DFT results

1. trigonal Hf<sub>6</sub>CN (space group P-31c, no. 163): r2SCAN Hf 5d electron count per atom (filled states) 2.9, occupied Hf 5d band center relative to the Fermi level -1.77 eV, C 2p electron count per atom (filled states) 3.4, occupied C 2p band center relative to the Fermi level -3.26 eV, N 2p electron count per atom (filled states) 4.1, occupied N 2p band center relative to the Fermi level -4.95 eV
2. tetragonal LaIrAuGa<sub>2</sub> (space group P4/nmm, no. 129): r2SCAN Au 5d electron count per atom (filled states) 9.6, occupied Au 5d band center relative to the Fermi level -4.91 eV, Ga 4s electron count per atom (filled states) 1.2, occupied Ga 4s band center relative to the Fermi level -6.72 eV, Ga 4p electron count per atom (filled states) 2.1, occupied Ga 4p band center relative to the Fermi level -3.15 eV
3. monoclinic K<sub>3</sub>ScU<sub>2</sub>Se<sub>6</sub> (space group C2/m, no. 12): r²SCAN+rVV10 K 3p electron count per atom (filled states) 6.0, band center ε_3p − E<sub>VBM</sub> of occupied K states -15.05 eV, Sc 3d electron count per atom (filled states) 1.6, U 6d electron count per atom (filled states) 2.0, U 5f electron count per atom (filled states) 3.1, band center ε_5f − E<sub>VBM</sub> of occupied U states -0.42 eV
4. tetragonal BaAgIn<sub>2</sub>Pb (space group I4mm, no. 107): r2SCAN Ba 5p electron count per atom (filled states) 6.0, occupied Ba 5p band center relative to the Fermi level -14.18 eV, Ag 4d electron count per atom (filled states) 9.8, occupied Ag 4d band center relative to the Fermi level -5.15 eV, In 5s electron count per atom (filled states) 1.4, occupied In 5s band center relative to the Fermi level -5.08 eV
5. hexagonal Ba<sub>3</sub>Sr<sub>3</sub>Sb<sub>2</sub>N<sub>2</sub> (space group P6<sub>3</sub>/mmc, no. 194): r²SCAN+rVV10 Ba 5p electron count per atom (filled states) 5.9, band center ε_5p − E<sub>VBM</sub> of occupied Ba states -13.19 eV, Sb 5s electron count per atom (filled states) 1.8, band center ε_5s − E<sub>VBM</sub> of occupied Sb states -8.21 eV, Sb 5p electron count per atom (filled states) 4.9, band center ε_5p − E<sub>VBM</sub> of occupied Sb states -1.44 eV
6. rhombohedral Rb<sub>2</sub>NaYbF<sub>6</sub> (space group R-3, no. 148): r2SCAN F 2p electron count per atom (filled states) 5.7, band center ε_2p − E<sub>VBM</sub> of occupied F states -2.96 eV
7. cubic Ti<sub>6</sub>IrPt (space group Pm-3, no. 200): r2SCAN Ti 3d electron count per atom (filled states) 2.9, occupied Ti 3d band center relative to the Fermi level -1.42 eV, Ir 5d electron count per atom (filled states) 7.9, occupied Ir 5d band center relative to the Fermi level -3.14 eV, Pt 5d electron count per atom (filled states) 8.8, occupied Pt 5d band center relative to the Fermi level -4.15 eV
8. rhombohedral ThPa<sub>2</sub>O<sub>7</sub> (space group R-3m, no. 166): r2SCAN Th 6d electron count per atom (filled states) 1.3, band center ε_6d − E<sub>VBM</sub> of occupied Th states -3.36 eV, Th 5f electron count per atom (filled states) 0.6, band center ε_5f − E<sub>VBM</sub> of occupied Th states -2.03 eV, Pa 6d electron count per atom (filled states) 1.5, band center ε_6d − E<sub>VBM</sub> of occupied Pa states -3.10 eV
9. ErIr₃B₂ (space group P6/mmm, hexagonal): r2SCAN Er 5d electron count per atom (filled states) 2.1, occupied Er 5d band center relative to the Fermi level -3.35 eV, Ir 5d electron count per atom (filled states) 7.8, occupied Ir 5d band center relative to the Fermi level -3.77 eV, B 2p electron count per atom (filled states) 2.5, occupied B 2p band center relative to the Fermi level -5.15 eV
10. triclinic WCl<sub>4</sub> (space group P-1, no. 2): r²SCAN+U+rVV10 W 5d electron count per atom (filled states) 4.2, Cl 3p electron count per atom (filled states) 5.3, band center ε_3p − E<sub>VBM</sub> of occupied Cl states -3.14 eV
11. monoclinic Pu<sub>3</sub>Br<sub>7</sub>F (space group Cm, no. 8): r²SCAN+rVV10 Pu 6d electron count per atom (filled states) 1.2, occupied Pu 6d band center relative to the Fermi level -4.65 eV, Pu 5f electron count per atom (filled states) 5.5, occupied Pu 5f band center relative to the Fermi level -1.11 eV, Br 4p electron count per atom (filled states) 5.3, occupied Br 4p band center relative to the Fermi level -4.16 eV
12. trigonal CaAu<sub>2</sub>Zn<sub>2</sub>Ga (space group P-3m1, no. 164): r2SCAN Au 5d electron count per atom (filled states) 9.7, occupied Au 5d band center relative to the Fermi level -5.11 eV, Zn 3d electron count per atom (filled states) 10, occupied Zn 3d band center relative to the Fermi level -7.76 eV, Ga 4s electron count per atom (filled states) 1.6, occupied Ga 4s band center relative to the Fermi level -6.30 eV
13. tetragonal La<sub>2</sub>Au<sub>2</sub>Sb (space group P4/mbm, no. 127): r²SCAN+rVV10 La 5d electron count per atom (filled states) 2.2, occupied La 5d band center relative to the Fermi level -2.86 eV, La 4f electron count per atom (filled states) 0.2, occupied La 4f band center relative to the Fermi level -2.29 eV, Au 5d electron count per atom (filled states) 9.5, occupied Au 5d band center relative to the Fermi level -5.25 eV
14. orthorhombic SrLaScO<sub>4</sub> (space group Cmc2<sub>1</sub>, no. 36): r2SCAN O 2p electron count per atom (filled states) 5.0, band center ε_2p − E<sub>VBM</sub> of occupied O states -1.49 eV
15. cubic Tb<sub>2</sub>MnGa<sub>6</sub> (space group Fm-3m, no. 225): r2SCAN Ga 4p electron count per atom (filled states) 2.1, occupied Ga 4p band center relative to the Fermi level -3.34 eV
16. monoclinic Na<sub>4</sub>NpO<sub>2</sub>(CO<sub>3</sub>)<sub>3</sub> (space group Cc, no. 9): r²SCAN+U O 2p electron count per atom (filled states) 4.7, band center ε_2p − E<sub>VBM</sub> of occupied O states -2.69 eV
17. orthorhombic Sc<sub>6</sub>Si<sub>2</sub>Bi (space group Immm, no. 71): r2SCAN Bi 6p electron count per atom (filled states) 3.9, occupied Bi 6p band center relative to the Fermi level -3.51 eV
18. orthorhombic BaPtS<sub>2</sub> (space group Cmcm, no. 63): r²SCAN+rVV10 Ba 5p electron count per atom (filled states) 6.0, band center ε_5p − E<sub>VBM</sub> of occupied Ba states -13.53 eV, Pt 5d electron count per atom (filled states) 8.7, band center ε_5d − E<sub>VBM</sub> of occupied Pt states -3.49 eV, S 3p electron count per atom (filled states) 4.9, band center ε_3p − E<sub>VBM</sub> of occupied S states -3.85 eV
19. monoclinic Y<sub>3</sub>Sc<sub>7</sub> (space group C2/m, no. 12): r2SCAN Y 4d electron count per atom (filled states) 2.3, occupied Y 4d band center relative to the Fermi level -0.97 eV, Sc 3d electron count per atom (filled states) 1.7, occupied Sc 3d band center relative to the Fermi level -0.84 eV
20. orthorhombic Ca<sub>2</sub>PuTe<sub>3</sub> (space group Immm, no. 71): r²SCAN+rVV10 Pu 6d electron count per atom (filled states) 2.0, Pu 5f electron count per atom (filled states) 5.7, occupied Pu 5f band center relative to the Fermi level -0.68 eV, Te 5s electron count per atom (filled states) 1.7, occupied Te 5s band center relative to the Fermi level -12.01 eV, Te 5p electron count per atom (filled states) 5.0
21. tetragonal Hf<sub>2</sub>PdAl<sub>2</sub> (space group P4/mbm, no. 127): r2SCAN Hf 5d electron count per atom (filled states) 3.0, occupied Hf 5d band center relative to the Fermi level -1.91 eV, Pd 4d electron count per atom (filled states) 9.2, occupied Pd 4d band center relative to the Fermi level -3.67 eV, Al 3p electron count per atom (filled states) 2.3, occupied Al 3p band center relative to the Fermi level -2.89 eV
22. rhombohedral SnAs<sub>2</sub>Se<sub>4</sub> (space group R-3m, no. 166): r²SCAN+rVV10 Se 4p electron count per atom (filled states) 4.3, band center ε_4p − E<sub>VBM</sub> of occupied Se states -3.17 eV
23. Hf2NiPdCu2Al2 (space group P-4m2): r2SCAN Hf 5d electron count per atom (filled states) 3.3, occupied Hf 5d band center relative to the Fermi level -2.78 eV, Ni 3d electron count per atom (filled states) 8.8, occupied Ni 3d band center relative to the Fermi level -2.08 eV, Pd 4d electron count per atom (filled states) 9.2, occupied Pd 4d band center relative to the Fermi level -4.03 eV
24. orthorhombic Ba<sub>3</sub>MgAg (space group Cmcm, no. 63): r2SCAN Ba 5p electron count per atom (filled states) 6.0, occupied Ba 5p band center relative to the Fermi level -14.47 eV, Ag 4d electron count per atom (filled states) 9.9, occupied Ag 4d band center relative to the Fermi level -4.48 eV